Computed values

| Crystal | Symmetry | System | Theory | Lowest zone-center optical phonon frequency (negative if imaginary) [1/cm] |
|---|---|---|---|---|
| Pd3O8 | R-3 | - | MACE-MPA-0 (machine-learned potential) | 112.6 |
| Ti2ZrMoC4 | C2/m | - | PET-OMat-S (machine-learned potential) | 142.9 |
| C22F14 | C2/m | at 8 GPa | r2SCAN+D3(BJ) | 38.29 |
| RhAu3Cu4 | I4/mmm | - | r2SCAN meta-GGA | 76.57 |